Within rev-vdW-DF2, Ge3 S1 Se3 Te2 in #156 is found to have a ΔE$_{f}$ of -0.09 eV per atom. Ba4Ti3O10 in I4/mmm was studied in r2SCAN, where its ΔE$_{f}$ equals -3.40 eV per atom. Fe6 Ga1 Ge1 in #123 was studied in SevenNet-0 (machine-learned potential), where its ΔE$_{f}$ equals -0.20 eV per atom. Within MACE-MPA-0 (machine-learned potential), SrCaCu4O6 in Pmm2 is found to have a ΔE$_{f}$ of -1.48 eV per atom. Within PET-OMAD-S (machine-learned potential), Al1 In1 N2 Ti6 in #123 is found to have a ΔE$_{f}$ of -1.04 eV per atom. Within HSE06, Pb1 Pd5 Sb1 in #123 (remark: doubtful: it includes the strain energy of another functional's geometry) is found to have a ΔE$_{f}$ of -0.56 eV per atom. Within AM05, Mg2 O6 Pb1 Zr1 in #146 is found to have a ΔE$_{f}$ of -2.33 eV per atom. Au6 Nb1 Zn1 in #123 was studied in HSE06, where its ΔE$_{f}$ equals -0.01 eV per atom. In5PAs4 in I4/mmm was studied in LDA, where its ΔE$_{f}$ equals -0.07 eV per atom. C4 Cr1 Hf1 Zr2 in #1 (P1 order) was studied in MACE-MPA-0 (machine-learned potential), where its ΔE$_{f}$ equals -0.55 eV per atom. Within HSE06, GaN4 in C2/m is found to have a ΔE$_{f}$ of 0.77 eV per atom. Ge1 Si1 Ta2 in #26 was studied in r2SCAN, where its ΔE$_{f}$ equals -0.21 eV per atom. Y2Cr2C3 in C2/m was studied in PET-OMat-S (machine-learned potential), where its ΔE$_{f}$ equals -0.37 eV per atom. Within r2SCAN, Ni2 Sb1 Sn1 in #187 is found to have a ΔE$_{f}$ of -0.27 eV per atom. VRuPd2 in P4/mmm was studied in PET-OMat-S (machine-learned potential), where its ΔE$_{f}$ equals -0.13 eV per atom. Hf4Ir2Co in R-3m was studied in r2SCAN, where its ΔE$_{f}$ equals -0.78 eV per atom. HgMoO4 in I41/a was studied in rVV10, where its ΔE$_{f}$ equals -1.58 eV per atom. Hf1 N1 O2 Y1 in #24 was studied in PBEsol, where its ΔE$_{f}$ equals -2.96 eV per atom. Cu1 In1 Ni1 Zr1 in #216 was studied in PET-OMat-S (machine-learned potential), where its ΔE$_{f}$ equals -0.35 eV per atom. Cs1 F3 Ta1 in #194 was studied in PBEsol, where its ΔE$_{f}$ equals -2.11 eV per atom. InGa4AlSb6 in Pmm2 was studied in PBEsol, where its ΔE$_{f}$ equals -0.10 eV per atom. Al3 Rh2 Ru1 in #164 was studied in mBEEF (remark: doubtful: it includes the strain energy of another functional's geometry), where its ΔE$_{f}$ equals -1.21 eV per atom. Au2 Mg1 Zn1 in #123 was studied in r2SCAN, where its ΔE$_{f}$ equals -0.43 eV per atom. Within r2SCAN+rVV10, Hf1 Se6 Ta1 Ti1 in #156 is found to have a ΔE$_{f}$ of -1.23 eV per atom. Within HSE06, Y4ZrN5 in I4/m is found to have a ΔE$_{f}$ of -1.85 eV per atom. Within HSE06, ScW5 in C2/m is found to have a ΔE$_{f}$ of 0.17 eV per atom. Ti3W3C4 in P3m1 was studied in r2SCAN, where its ΔE$_{f}$ equals -0.26 eV per atom. Within r2SCAN, C7 Si1 in #8 is found to have a ΔE$_{f}$ of 0.40 eV per atom. cobalt antimony sulfide in #14 was studied in r2SCAN, where its ΔE$_{f}$ equals -0.38 eV per atom. ZrNb3Se8 in R-3m was studied in r2SCAN+rVV10, where its ΔE$_{f}$ equals -1.08 eV per atom. Within HSE06, Cd1 Ga1 Pt4 Y2 in #164 (remark: doubtful: it includes the strain energy of another functional's geometry) is found to have a ΔE$_{f}$ of -1.09 eV per atom. Nb1 Rh3 in #194 was studied in PBEsol, where its ΔE$_{f}$ equals -0.54 eV per atom.